- Mo2Ge3 (space group C2/m), (100) surface, 11.1 Å film: BEEF-vdW electron work function 4.96 eV
- ZrTiAs2Te2 (space group Imm2), (100) surface, 7.2 Å film: LDA electron work function 4.78 eV
- calcium copper arsenide CaCu2As2 (space group P4/nmm, no. 129), (100) slab, 4.1 Å thick: r²SCAN electron work function 4.19 eV
- MgIn3Sn2 intermetallic (space group Cmmm, no. 65), (010) slab, 14.3 Å thick: optB88-vdW electron work function 4.23 eV
- CaLa2Te3 (space group P-3m1), (10-10) surface, 7.8 Å film: v2-sregTM electron work function 3.25 eV
- Ni2AuCuSn4 intermetallic (space group P-3m1, no. 164), (10-10) slab, 7.0 Å thick: AM05 electron work function 3.98 eV
- Ti2MoAu intermetallic (space group Fm-3m, no. 225), (110) slab, 4.5 Å thick: PBEsol electron work function 4.45 eV
- Y5RuCu4 intermetallic, (110)-cut slab, with a thickness of about 7 Å: LDA electron work function 2.99 eV
- Ta5Ru6Pt intermetallic (space group Immm, no. 71), (001) slab, 12.7 Å thick: PBEsol electron work function 4.78 eV
- palladium zinc boride Pd6Zn2B (space group Fm-3m, no. 225), (111) slab, 9.1 Å thick: r2SCAN+D3(BJ)-ATM electron work function 4.73 eV
- indium telluride In3Te (space group Pnma, no. 62), (110) slab, 8.8 Å thick: LDA electron work function 4.10 eV
- Ni5Sn (space group Cmmm), (100) surface, 7.3 Å film: BEEF-vdW electron work function 4.91 eV
- Y5SnSe4 (space group I4/m), (100) surface, 18.3 Å film: HSE06 electron work function 2.77 eV
- Zr3NbBi intermetallic (space group C2/m, no. 12), (100) slab, 10.9 Å thick: PBEsol electron work function 3.60 eV
- platinum silicide PtSi, (110)-cut slab, about 8 Å thick, with germanium in place of the outermost silicon: r²SCAN electron work function 4.75 eV
- Li2Nb2Se3S(11-20) slab (space group P3m1, no. 156), 3.4 Å thick: r2SCAN+D3(BJ)-ATM (remark: doubtful) electron work function 4.76 eV